Compound; Space group; System; Functional; Remark; Result
TaMo; #227; cell parameters taken from WMo; PET-OMat-S (machine-learned potential); -; "Hill shear modulus 79.64 GPa; E_VRH 218.4 GPa; c11 394.7 GPa; c12 226.0 GPa; c44 76.67 GPa; isotropic Poisson ratio (VRH) 0.371"
IrNi5Cu4; #123; -; PET-OMat-S (machine-learned potential); -; "Hill shear modulus 77.99 GPa; E_VRH 205.7 GPa; c11 305.5 GPa; c12 112.1 GPa; c13 164.5 GPa; c33 214.2 GPa"
Hf4CuNi3Ge8; I-42m; -; PET-OMat-S (machine-learned potential); -; "Hill shear modulus 66.53 GPa; E_VRH 169.9 GPa; c11 223.4 GPa; c12 60.12 GPa; c13 99.93 GPa; c33 175.3 GPa"
CsSnH; #11; -; PET-OMat-S (machine-learned potential); -; "Hill shear modulus 6.43 GPa; E_VRH 16.01 GPa; isotropic Poisson ratio (VRH) 0.244; longitudinal acoustic velocity (polycrystalline average) 2.190 km/s; transverse sound velocity v_t of the polycrystalline aggregate 1.273 km/s; Debye temperature (elastic) 128.3 K"
TaCu2Al; P63/mmc; -; PET-OMat-S (machine-learned potential); -; "Hill shear modulus 66.47 GPa; E_VRH 175.1 GPa; c11 242.1 GPa; c12 136.2 GPa; c13 99.63 GPa; c33 281.5 GPa"
Sc2AsS; R-3m; -; MACE-MPA-0 (machine-learned potential); -; "Hill shear modulus 61.32 GPa; E_VRH 148.2 GPa; c11 162.4 GPa; c12 42.66 GPa; c13 52.28 GPa; c33 142.5 GPa"
MgMn4Se2Te3; #119; -; MACE-MPA-0 (machine-learned potential); -; "Hill shear modulus 13.32 GPa; E_VRH 36.05 GPa; c11 64.18 GPa; c12 24.20 GPa; c13 34.25 GPa; c33 55.65 GPa"
CsZnP; #187; -; DFT-r2SCAN; -; "Hill shear modulus 25.64 GPa; E_VRH 62.88 GPa; c11 99.70 GPa; c12 28.16 GPa; c13 9.00 GPa"
Hf2MnPt9; #123; -; SevenNet-l3i5 (machine-learned potential); -; "Hill shear modulus 70.95 GPa; E_VRH 191.5 GPa; c11 298.8 GPa; c12 182.4 GPa; c13 169.5 GPa; c33 275.1 GPa"
Si5C2Ge3; #160; -; MACE-MPA-0 (machine-learned potential); -; "Hill shear modulus 32.20 GPa; E_VRH 85.01 GPa; c11 95.89 GPa; c12 48.68 GPa; c13 66.53 GPa; c33 212.6 GPa"
Tl2MnSiTe4; I-42m; -; DFT-r2SCAN; -; "Hill shear modulus 11.73 GPa; E_VRH 30.30 GPa; maximum site-projected spin moment 4.503 μ_B; isotropic Poisson ratio (VRH) 0.292; longitudinal acoustic velocity (polycrystalline average) 2.475 km/s; transverse sound velocity v_t of the polycrystalline aggregate 1.342 km/s"
Cu2HgGeTe4; #39; -; PET-MAD-S 1.6 (machine-learned potential); -; "Hill shear modulus 16.72 GPa; E_VRH 44.88 GPa; highest Γ-point phonon frequency of the simulation cell 201.9 cm⁻¹; energy difference ΔE with respect to the I-42m ordered configuration 53.68 meV atom⁻¹; isotropic Poisson ratio (VRH) 0.342; longitudinal acoustic velocity (polycrystalline average) 3.274 km/s"
Ni4CoAl5; #123; -; SevenNet-0 (machine-learned potential); -; "Hill shear modulus 44.77 GPa; E_VRH 123.6 GPa; c11 198.4 GPa; c12 157.6 GPa; c13 158.7 GPa; c33 204.1 GPa"
W2CoNiSi2; R-3m; -; PET-OMat-S (machine-learned potential); -; "Hill shear modulus 36.35 GPa; E_VRH 102.4 GPa; c11 214.8 GPa; c12 185.8 GPa; c13 148.1 GPa; c33 283.5 GPa"
HgMg6Te7; #119; -; MACE-MPA-0 (machine-learned potential); -; "Hill shear modulus 12.26 GPa; E_VRH 32.85 GPa; c11 54.12 GPa; c12 19.42 GPa; c13 29.08 GPa; c33 43.76 GPa"
CsTaSb2O8; #12; -; SevenNet-l3i5+D3(BJ) (machine-learned potential); -; "Hill shear modulus 9.92 GPa; E_VRH 25.58 GPa; isotropic Poisson ratio (VRH) 0.290; longitudinal acoustic velocity (polycrystalline average) 2.638 km/s; transverse sound velocity v_t of the polycrystalline aggregate 1.435 km/s; Debye temperature (elastic) 176.5 K"
CaAl2Bi2; P63/mmc; -; DFT-PBEsol; -; "Hill shear modulus 23.38 GPa; E_VRH 59.10 GPa; c11 75.90 GPa; c12 27.40 GPa; c13 25.67 GPa; c33 66.86 GPa"
Ru7Co; #225; -; DFT-HSE06; doubtful; "Hill shear modulus 225.6 GPa; E_VRH 555.8 GPa; c44 270.8 GPa; isotropic Poisson ratio (VRH) 0.232; longitudinal acoustic velocity (polycrystalline average) 7.239 km/s; transverse sound velocity v_t of the polycrystalline aggregate 4.276 km/s"
Nb2TiZr2N5; #160; -; MACE-MPA-0 (machine-learned potential); -; "Hill shear modulus 104.6 GPa; E_VRH 278.4 GPa; c11 403.2 GPa; c12 194.0 GPa; c13 225.0 GPa; c33 365.9 GPa"
ThTlLiSe3; Cmcm; -; MACE-MPA-0 (machine-learned potential); -; "Hill shear modulus 8.53 GPa; E_VRH 23.09 GPa; isotropic Poisson ratio (VRH) 0.353; longitudinal acoustic velocity (polycrystalline average) 2.403 km/s; transverse sound velocity v_t of the polycrystalline aggregate 1.146 km/s; Debye temperature (elastic) 125.0 K"
TaRhAu; #107; -; MACE-MPA-0 (machine-learned potential); -; "Hill shear modulus 69.85 GPa; E_VRH 188.9 GPa; c11 257.6 GPa; c12 220.2 GPa; c13 147.8 GPa; c33 374.9 GPa"
YScZn6; #123; -; PET-MAD-S 1.6 (machine-learned potential); -; "Hill shear modulus 30.42 GPa; E_VRH 80.06 GPa; c11 99.57 GPa; c12 54.99 GPa; c13 61.67 GPa; c33 96.08 GPa"
Rh2AuGe; #225; cell parameters taken from Rh2CuGe; SevenNet-0 (machine-learned potential); -; "Hill shear modulus 33.68 GPa; E_VRH 98.01 GPa; c11 386.4 GPa; c12 351.0 GPa; c44 51.79 GPa; isotropic Poisson ratio (VRH) 0.455"
Al4ZrTiO10; #38; -; rigid-ion Morse (force field); -; "Hill shear modulus 80.25 GPa; E_VRH 212.5 GPa; isotropic Poisson ratio (VRH) 0.324; longitudinal acoustic velocity (polycrystalline average) 8.830 km/s; transverse sound velocity v_t of the polycrystalline aggregate 4.506 km/s; Debye temperature (elastic) 682.4 K"
Sc2Pd3ZnSi4; P-4m2; on the lattice of Y2Pd3ZnSi4; MACE-MPA-0 (machine-learned potential); -; "Hill shear modulus 18.45 GPa; E_VRH 51.94 GPa; c11 127.1 GPa; c12 51.64 GPa; c13 95.84 GPa; c33 146.6 GPa"
Hf6Al2PN; C2/m; -; PET-OMat-S (machine-learned potential); -; "Hill shear modulus 67.53 GPa; E_VRH 172.7 GPa; isotropic Poisson ratio (VRH) 0.278; longitudinal acoustic velocity (polycrystalline average) 4.557 km/s; transverse sound velocity v_t of the polycrystalline aggregate 2.525 km/s; Debye temperature (elastic) 317.6 K"
Fe5PtPdNi; #71; -; EAM (force field); -; "Hill shear modulus 42.23 GPa; E_VRH 115.7 GPa; highest Γ-point phonon frequency of the simulation cell 263.1 cm⁻¹; energy difference ΔE with respect to the Amm2 ordered configuration -0.104 meV atom⁻¹; isotropic Poisson ratio (VRH) 0.370; longitudinal acoustic velocity (polycrystalline average) 4.336 km/s"
Au2InBi2; #11; -; SevenNet-0 (machine-learned potential); doubtful: it relaxed to a cell whose proportions differ from the given one's by over 8%; "Hill shear modulus 5.34 GPa; E_VRH 15.48 GPa; isotropic Poisson ratio (VRH) 0.448; longitudinal acoustic velocity (polycrystalline average) 2.232 km/s; transverse sound velocity v_t of the polycrystalline aggregate 0.682 km/s; Debye temperature (elastic) 77.33 K"
OsCo5Ga6; #71; -; PET-OMat-S (machine-learned potential); -; "Hill shear modulus 71.36 GPa; E_VRH 188.9 GPa; isotropic Poisson ratio (VRH) 0.323; longitudinal acoustic velocity (polycrystalline average) 5.212 km/s; transverse sound velocity v_t of the polycrystalline aggregate 2.663 km/s; Debye temperature (elastic) 383.5 K"
Cs6RbKCu4P4; #8; -; PET-OMAD-S (machine-learned potential); -; "Hill shear modulus 6.99 GPa; E_VRH 18.79 GPa; isotropic Poisson ratio (VRH) 0.343; longitudinal acoustic velocity (polycrystalline average) 2.561 km/s; transverse sound velocity v_t of the polycrystalline aggregate 1.252 km/s; Debye temperature (elastic) 134.4 K"
CoTa2Ge2; #12; -; MACE-MPA-0 (machine-learned potential); -; "Hill shear modulus 62.79 GPa; E_VRH 171.3 GPa; isotropic Poisson ratio (VRH) 0.364; longitudinal acoustic velocity (polycrystalline average) 4.856 km/s; transverse sound velocity v_t of the polycrystalline aggregate 2.246 km/s; Debye temperature (elastic) 304.7 K"
Ni5Co2Sn; #139; -; SevenNet-0 (machine-learned potential); -; "Hill shear modulus 51.71 GPa; E_VRH 141.8 GPa; c11 234.5 GPa; c12 165.5 GPa; c13 160.5 GPa; c33 210.8 GPa"